skutterudite IrAs3 (at 600 K) was studied in DFT-r2SCAN, where its lattice thermal conductivity κL equals 12 W m⁻¹ K⁻¹, its lattice contribution to the thermal conductivity with 100 nm grains equals 5.7 W m⁻¹ K⁻¹, its thermal diffusivity due to phonons equals 5.6 mm²/s and its coherences' conductivity κC as a percentage of total lattice thermal conductivity equals 1.
Within G₀W₀@PBE, hexagonal La2O2S (on the r2SCAN structure) is found to have a computed E_gap of 4.42 eV.
Within r2SCAN + spin-orbit coupling, tetragonal Ti2TaPt9 in P4/mmm, tetragonal is found to have a magnetic anisotropy energy density of -0.26 MJ/m³ and an E_MAE of -0.15 meV per magnetic atom.
Nb on the Ti site (Nb_Ti) in orthorhombic Ti3Sn7O20 in Cmmm, orthorhombic (site 4l at 0 0.5 0.3, in the growth that favours it most) was studied in r2SCAN with HSE06 band edges (remark: further charges may be stable), where its formation energy (EF = Eg/2) equals -0.88 eV.
The Mössbauer signal from 193Ir nuclei in trigonal NaLiIrCl6 in P-31c, trigonal was studied in DFT-r2SCAN, where its quadrupole splitting ΔEQ of Ir equals 4.33 mm/s, its electric field gradient Vzz at Ir equals 28.0 ×10²¹ V/m² and its (Vxx − Vyy)/Vzz at the Ir site equals 0.00.
Within DFT-r2SCAN, the Mössbauer signal from 197Au nuclei in tetragonal PdAu4Zn3 in I4/mmm, tetragonal is found to have a quadrupole splitting ΔEQ of Au of -0.87 mm/s, an electric field gradient Vzz at Au of -8.15 ×10²¹ V/m² and a (Vxx − Vyy)/Vzz at the Au site of 0.17.
orthorhombic FeNi5Pt6 in Immm, orthorhombic was studied in r2SCAN + spin-orbit coupling, where its Fe orbital magnetic moment (spin quantization axis along b) equals 0.076 μB and its iron orbital moment m_orb for S ∥ a equals 0.074 μB.
Within r2SCAN with HSE06 band edges, Mo on Nb's site in B-Nb2O5 in C2/c (in the growth that favours it most) (remark: further charges may be stable) is found to have a formation energy (EF = Eg/2) of -0.48 eV.
Zr on the Ho site (Zr_Ho) in fergusonite HoTaO4 in C2/c, monoclinic (in the growth that favours it most) was studied in r2SCAN with HSE06 band edges (remark: further charges may be stable), where its formation energy at the VBM for charge state 0 equals 0.85 eV.
Within DFT-r2SCAN, TiRhAu in Imm2 is found to have an electric field gradient Vzz at Au of -21.2 ×10²¹ V/m², a (Vxx − Vyy)/Vzz at the Au site of 0.34, an absolute value of eQV_zz/h at the gold nucleus of 280 MHz and a maximum gold nuclear quadrupole resonance (NQR) frequency of 143 MHz.
hexagonal AuIrS2 in P63/mmc, hexagonal was studied in DFT-r2SCAN, where its electric field gradient Vzz at Au equals -49.6 ×10²¹ V/m², its (Vxx − Vyy)/Vzz at the Au site equals 0.00, its absolute value of eQV_zz/h at the gold nucleus equals 656 MHz, its maximum gold nuclear quadrupole resonance (NQR) frequency equals 328 MHz, its electric field gradient Vzz at Ir equals 14.1 ×10²¹ V/m² and its (Vxx − Vyy)/Vzz at the Ir site equals 0.00.
tetragonal TiCo2Al5 in I4/mmm, tetragonal was studied in DFT-r2SCAN, where its shear modulus G equals 103 GPa, its E-modulus equals 248 GPa, its Poisson ratio equals 0.21, its bulk modulus −V(∂P/∂V) equals 141 GPa, its elastic anisotropy index Aᵁ equals 0.26 and its B/G ratio equals 1.37.
Within r2SCAN + spin-orbit coupling, tetragonal TaNi14In in P4/mmm, tetragonal is found to have an orbital moment of Ta for c-axis magnetisation of -0.003 μB, an orbital moment of In for c-axis magnetisation of 0.003 μB, a tantalum orbital moment m_orb for S ∥ a of -0.003 μB and an indium orbital moment m_orb for S ∥ a of 0.003 μB.
The Mössbauer signal from 197Au nuclei in rhombohedral YMg2Au2Ga2 in R-3m, rhombohedral was studied in DFT-r2SCAN, where its quadrupole splitting ΔEQ of Au equals 1.23 mm/s, its electric field gradient Vzz at Au equals 11.6 ×10²¹ V/m² and its (Vxx − Vyy)/Vzz at the Au site equals 0.00.
Cl on O's site in BiO2 in C2/c (site 8f at 0.18 0.44 0.66) was studied in r2SCAN with HSE06 band edges (remark: further charges may be stable), where its Ec − ε(+1/−1) equals 0.14 eV.
Within DFT-r2SCAN, tetragonal PrCo4B4 in P42/n, tetragonal is found to have an absolute value of eQV_zz/h at the boron nucleus of 1.12 MHz and a maximum boron nuclear quadrupole resonance (NQR) frequency of 0.566 MHz.